Computed values

Na5Al3F14 in P4/mnc was studied in HSEsol, where its a-axis length equals 6.945 Å and its c-axis lattice parameter equals 10.350 Å. Experiment gives it a = 7.019, c = 10.41 Å (chiolite). Within LAK, rock salt ytterbium monophosphide is found to have an a-axis length of 5.657 Å. Measurements on YbP (Fm-3m) find a = 5.555 Å (NaCl type).